Calculated properties

Formula; Symmetry; System; Method; Remark; Surface energy γ [J/m²]
monoclinic In5As2Sb3; Cm; (010) face, 6.7 Å thick film; SevenNet-l3i5 (machine-learned potential); -; 0.3
Rh3Pd; P4/mmm; (110) surface, 5.7 Å film; PET-OMat-S (machine-learned potential); -; 2.2
Ir3Si; I4/mcm; (101) surface, 4.4 Å film; mBEEF; doubtful: it includes the strain energy of another functional's geometry; 2.5
orthorhombic Bi2S2Se; Immm; (010) face, 8.3 Å thick film; DFT-HSE06; -; 0.2
Mg2Y3Ag; P4/mmm; (110) surface, 7.8 Å film; DFT-HSE06; doubtful: it includes the strain energy of another functional's geometry; 1.1
Ga4N3P; R3m; (11-20) surface, 6.7 Å film; DFT-HSE06; doubtful: it includes the strain energy of another functional's geometry; 0.9
orthorhombic Sr3AsSb; Pmmn; (100) face, 9.5 Å thick film; DFT-r2SCAN; -; 0.8
K2NaTiOF5; I4mm; (100) surface, 11.7 Å film; SevenNet-l3i5 (machine-learned potential); -; 0.4
tetragonal NbNi2Al3; P4/mmm; (110) face, 4.0 Å thick film; PET-OMat-S (machine-learned potential); -; 1.6
orthorhombic Mg2Cd3S4Se; Imm2; (010) face, 8.2 Å thick film; PET-OMat-S (machine-learned potential); -; 0.4
orthorhombic CuAl5; Pmmm; (110) face, 11.2 Å thick film; DFT-r2SCAN; -; 0.9
tetragonal NbVB; I4/mmm; (001) face, 13.0 Å thick film; rVV10+SOC; -; 3.3